Computed values

formula & symmetry & case & functional & result \\
\hline
In$_{2}$PAs & Pm, monoclinic & +2.4% biaxial strain in the (001) plane, other dimensions held & GFN1-xTB (tight binding) & total energy per atom referenced to zero strain 12.63 meV atom⁻¹; mean biaxial stress (tension positive) 2.935 GPa \\
YLuCl$_{2}$Br$_{4}$ & C2, monoclinic & +1.5% biaxial strain in the (001) plane, other dimensions held & PET-MAD-S 1.6+D3(BJ) (machine-learned potential) & total energy per atom referenced to zero strain 1.777 meV atom⁻¹; mean biaxial stress (tension positive) 0.562 GPa \\
Co$_{3}$Ni & P$\bar{6}$m2, hexagonal & -0.5% biaxial strain in the (0001) plane & PET-OMat-S (machine-learned potential) & total energy per atom referenced to zero strain 0.655 meV atom⁻¹; mean biaxial stress (tension positive) -1.956 GPa \\
C$_{10}$H$_{8}$N$_{6}$ & P2$_{1}$/c, monoclinic & +3.38% shear strain between [100] and [010] & PET-MAD-S 1.6+D3(BJ) (machine-learned potential) & total energy per atom referenced to zero strain 0.260 meV atom⁻¹; shear stress τ 0.252 GPa \\
27H-SiC & P3m1 & +1% biaxial strain in the (0001) plane & Tersoff (force field) & total energy per atom referenced to zero strain 3.564 meV atom⁻¹; mean biaxial stress (tension positive) 5.737 GPa \\
Rb2K2AuBr2Cl & P2/m & +2.4% biaxial strain in the (001) plane & r2SCAN meta-GGA & total energy per atom referenced to zero strain 2.273 meV atom⁻¹; mean biaxial stress (tension positive) 0.416 GPa \\
WC-type NbN & P-6m2 & +3% shear strain between [11-20] and [1-100] & PET-MAD-S 1.6 (machine-learned potential) & total energy per atom referenced to zero strain 5.102 meV atom⁻¹; shear stress τ 5.104 GPa \\
Cr4Fe2AlGa & Pmmn & -1% biaxial strain in the (010) plane & PET-OMAD-S (machine-learned potential) & total energy per atom referenced to zero strain 3.126 meV atom⁻¹; mean biaxial stress (tension positive) -4.549 GPa \\
Zr$_{2}$InN & P6$_{3}$/mmc, hexagonal & +1.6% biaxial strain in the (0001) plane & SevenNet-0 (machine-learned potential) & total energy per atom referenced to zero strain 2.865 meV atom⁻¹; mean biaxial stress (tension positive) 1.648 GPa \\
Cu$_{3}$AsTe$_{4}$ & I$\bar{4}$2m, tetragonal & +3% shear strain between [110] and [001] & PET-OMat-S (machine-learned potential) & total energy per atom referenced to zero strain 1.575 meV atom⁻¹; shear stress τ 0.611 GPa \\
CuAgGeS$_{3}$ & Cm, monoclinic & -2.25% biaxial strain in the (001) plane & r2SCAN meta-GGA & total energy per atom referenced to zero strain 5.567 meV atom⁻¹; mean biaxial stress (tension positive) -1.898 GPa \\
Bi$_{2}$CN$_{2}$O$_{2}$ & P$\bar{3}$m1, trigonal & -2.4% biaxial strain in the (10-10) plane & BEEF-vdW & total energy per atom referenced to zero strain 8.665 meV atom⁻¹; mean biaxial stress (tension positive) -3.455 GPa \\
NbMnFe & Imma & +1% uniaxial strain along [100] & PET-OMat-S (machine-learned potential) & total energy per atom referenced to zero strain 0.523 meV atom⁻¹; stress along the uniaxial loading direction (positive for tension) 1.246 GPa \\
gadolinium orthoniobate (GdNbO$_{4}$) & I4$_{1}$/a, tetragonal & +2.4% biaxial strain in the (001) plane, other dimensions held & CHGNet 0.3.0 (machine-learned potential) & total energy per atom referenced to zero strain 13.52 meV atom⁻¹; mean biaxial stress (tension positive) 6.404 GPa \\
Sc$_{2}$TaCo & Imm2, orthorhombic & +2% biaxial strain in the (010) plane, other dimensions held & PET-OMAD-S (machine-learned potential) & total energy per atom referenced to zero strain 10.29 meV atom⁻¹; mean biaxial stress (tension positive) 4.497 GPa \\
Sn$_{3}$SeTe$_{2}$ & P$\bar{3}$m1, trigonal & +0.5% uniaxial strain along [0001] & GGA-PBEsol & total energy per atom referenced to zero strain 0.103 meV atom⁻¹; stress along the uniaxial loading direction (positive for tension) 0.232 GPa \\